Calculated properties

argutite (germanium dioxide), substitutional iridium on the germanium site, charge 0, spin 1/2, about D2h symmetry, nucleus: Ge with 6 O at 1.88 to 1.91 Å, 3.44 Å from the atom with the most spin, mean of 4 alike / r²SCAN on HSE06 geometries / nuclear quadrupole coupling constant CQ of ⁷³Ge 14.2 MHz / spin density integrated over the atom's Voronoi cell 0.000 electrons